DFT results

ScCd3 (0001) surface in P63/mmc, 9.6 Å slab
functional: PBEsol
E_surf: 0.96 J m⁻²

BaBiO2Cl (100) surface in Cmcm, 11.6 Å slab
functional: LDA
E_surf: 1.02 J m⁻²

TaSiAs in P4/nmm, (100) surface, 7.0 Å film
functional: PET-OMAD-S (machine-learned potential)
E_surf: 2.07 J m⁻²

Cd2As3I (001) surface in C2/c, 11.7 Å slab
functional: PBEsol
E_surf: 0.58 J m⁻²

WMoC2 (10-10) surface in P-3m1, 7.6 Å slab
functional: PBEsol
remark: doubtful: it includes the strain energy of another functional's geometry
E_surf: 2.66 J m⁻²

RuCo2 (100) surface in C2/m, 9.0 Å slab
functional: SevenNet-l3i5 (machine-learned potential)
E_surf: 2.94 J m⁻²

Pt2GeSi in P21/m, (010) surface, 3.7 Å film
functional: LDA
remark: doubtful: it includes the strain energy of another functional's geometry
E_surf: 1.24 J m⁻²

CaF2-type cobalt disilicide (111) surface, 6.1 Å slab
functional: PBE
remark: doubtful: it includes the strain energy of another functional's geometry
E_surf: 1.38 J m⁻²